According to DFT (r2SCAN), rock-salt TaC (structure optimized with r2SCAN) has a Sharvin conductance per unit area through the (001) plane of 0.942 ×10¹⁵ S/m², a Sharvin conductance per unit area through the (110) plane of 1.08 ×10¹⁵ S/m² and a Sharvin conductance per unit area through the (111) plane of 1.14 ×10¹⁵ S/m². According to a mean-field microkinetic model on RPBE//rev-vdW-DF2 (worse than guessing on published processes), thermal ALD of Ir on Ir(111) using Ir(Me-amd)(CO)₂ and NH₃ (doses: 10 Pa for 2 s then 100 Pa for 10 s, with 5 s purges, Me-amd: N,N'-dimethylacetamidinate) (remark: this model missed its lab check; the model has no sink for the precursor's carbon, so any that stays limits growth; no growth of Ir, with solid C favoured; that may be false, as this functional puts deposition too far uphill; not yet steady) has a net Ir atom uptake per ALD cycle at 100 °C of 0.0081 atoms/nm². At the HSE06 ΔSCF on r2SCAN geometries level, an O atom (of a hydroxyl; neighbours Zn at 1.93 Å (which has 4 O), Zn at 2.04 Å (4 O), In at 2.23 Å (6 O); H at 0.999 Å; 1.0 Å from the defect) at interstitial H (charge -1; as a hydroxyl; nearest metals Ga at 2.3 Å, Zn at 2.5 Å, Zn at 2.6 Å, In at 3.0 Å and Zn at 3.1 Å) in a-InGaZnO₄ cooled at a rate of 3 × 10¹² K/s (remark: a learned potential made the glass; it may ionize in a larger cell; metals trap two of the electrons, and in HSE06 such forms are almost never as stable as charge +1; without the cell's charged background, about 0.2 eV higher per unit of positive charge) shows a core-electron binding energy shift ΔCEBE of O 1s from the O mean in the defect-free film of 0.74 eV. According to hybrid DFT (HSE06), an O vacancy in a TiN(001)/amorphous Ta₂O₅/TiN(001) stack (site coordinated to 2 Ta and 1 Ti, 2.1 Å from the electrode's surface plane at interface 2, 8.6×10¹³ cm⁻²) (remark: one site in one model; the oxide holds a little charge at the Fermi level; only its sign was checked against measurements) has an electron barrier shift (positive for an increase in effective work function) of -0.06 eV.